Simulation summary

When InAl2F9 (P4/mmm) is calculated with PBEsol, the E_form is -3.13 eV atom⁻¹.